First-principles data

With r²SCAN ΔSCF on r²SCAN+rVV10 geometries, we obtain for a Hf atom (bonded to 4 O, and to 2 O of the surface) of intact adsorbed Hf(OtBu)4 on hydroxylated monoclinic HfO2(-111), with 2.3 terminal OH and 2.3 bridging OH per nm² (coverage 0.57 per nm²) (remark: its lab check passed, but had no case like this; its calibration, in a metal, may not carry over; less sure for a transition metal in a compound) a binding energy Eb of the hafnium 4f7/2 level with respect to the vacuum level of the surface without adsorbates (calibrated to one measured line) of 21.37 eV.
With hybrid DFT (HSE06), we obtain for a pair made of a Sr atom occupying a Zr lattice site and a C atom occupying an O lattice site (Sr_Zr–C_O) in m-zirconium(IV) oxide (ground-state structure at each charge state q) (remark: not checked against measurements) a relaxation volume in charge state +2 with the Fermi level at the valence band maximum of 14.4 Å3, a relaxation volume ΔV_rel of the +2 charge state, Fermi energy at the conduction band edge of 13.3 Å3, a rate of change of the formation energy with equibiaxial tensile strain in (001), charge +2, Fermi level at the top of the valence band of -155 meV/% and a strain sensitivity of the charged-state formation energy at the VBM, q = +2, uniaxial tensile stress along [100], signed per unit tensile strain of -15 meV/%.
Calculations on a surface Ta atom (bonded to 5 N, and to O of the adsorbate; 0.6 Å below the adsorbate-free surface's top heavy atom; one of 2 alike) beside intact adsorbed CF3COOH on adsorbate-free cubic-phase TaN(100) with structural distortion (adsorbed at a surface density of 0.65 × 10¹⁴ per cm²) with r²SCAN on r²SCAN+rVV10 geometries (remark: the thin slab distorts; the surface is metastable, as it has a lower form) yield a Bader effective charge of tantalum in the ground state of 1.95 e and a Ta Bader charge (core-hole state, incl. hole charge) of 1.45 e.
Calculations on the band of the antisymmetric C-H stretch of CH3 bonded to N (the 2nd highest in wavenumber of 3 such; 4 modes per cell) at the reacting site after the step N-H* + Hf(NMe2)4 → N-Hf(NMe2)3* + HNMe2 on amorphous Si3N4 surface carrying 4.3 × 10¹⁴ NH2/cm² and 4.3 × 10¹⁴ NH/cm² (cell area 1.2 nm²) with rev-vdW-DF2 (remark: not checked against measurements; one small patch, and a learned potential made the glass; the product may have lower forms) yield an IR intensity per cell from the dynamic dipole normal to the surface of 3.0 km/mol.
With ωB97X-D3(BJ), we obtain for the reactant complex of the gas-phase protolysis Nb((CH3)3CN)(N(CH3)2)3 + N2H4 → Nb((CH3)3CN)(N(CH3)2)2(NH2NH) + HN(CH3)2 (singlet) an interatomic distance R(Nb-N) for the bond cleaved during the reaction of 2.03 Å, a Mayer bond order of the Nb–N bond broken in the reaction of 0.77, an interatomic distance R(H-N) for the bond cleaved during the reaction of 1.02 Å, a Mayer bond order of the H–N bond broken in the reaction of 0.97, a Nb–N separation for the bond created by the reaction of 2.48 Å and a bond order (Mayer) of the Nb–N bond formed on going from reactants to products of 0.35.
With DFT (r2SCAN), we obtain for the substitutional-interstitial Cu-B pair (Cu on the Mo site) in molybdenum (Mo) (space group No. 229) (108-site cell, d_pair = 2.05 Å, 2 host neighbors in common, CN(B–Mo) = 4) an excess relaxation volume of the pair over the two separated defects combined of 0.0 Å3, a largest displacement among the host lattice atoms of 0.39 Å, a net Bader charge of copper of -0.26 e, a minimum Cu-Mo distance of 2.70 Å, an off-centre shift of copper relative to its lattice site of 0.06 Å and a net Bader charge of boron of -0.82 e.
Calculations on a Br atom (bonded to Hf, and to Co of the surface; one of 2 alike) of intact adsorbed HfBr4 on uncovered (0001) face of cobalt (adsorbed at a surface density of 1.19 × 10¹⁴ per cm²) with PBEsol ΔSCF on r²SCAN+rVV10 geometries (remark: its lab check passed, but had no case like this) yield a Br 3d5/2 BE (vs. EF, one-point calibration to experiment) of 68.99 eV.
Calculations on V_O–2H complex near the interface of a-HfO2 on a-SiO2 (z = 1.2 Å into amorphous HfO2, with z = 0 at interface 1) with hybrid DFT (HSE06) (remark: one site in one model; a metastable level; a nearby site is lower; a lower state of another sort isn't counted; this method missed its lab check) yield a Fermi level above the amorphous HfO2 VBM at which charge states +2 and +1 have equal formation energy of 4.60 eV and a Fermi level above the amorphous HfO2 VBM at which charge states +1 and 0 have equal formation energy of 2.19 eV.